{"formula": "WSeS", "sg": "C2/m", "case": "sheet, 1 layer", "xc": "PBE+D3(BJ)", "cleavage energy [J/m2]": 0.56}
{"formula": "arsenic selenide", "sg": "R-3m", "case": "isolated sheet, 2 layers", "xc": "DFT-LDA", "cleavage energy [J/m2]": 0.32}